DFT results

Task: estimate the ωB97M-V//ωB97X-D3(BJ) result for gaseous NbF4(NH3) (name: amminetetrafluoroniobium) (remark: not checked against measurements).
Answer: adiabatic ionization energy (AIE) 7.23 eV

Task: estimate the CCSD(T)//ωB97X-D3(BJ) result for gaseous SnCl(NMe2) (name: chloro(dimethylamido)tin) (remark: not checked against measurements; a structure keeps a stray imaginary mode).
Answer: adiabatic ionization energy (AIE) 8.01 eV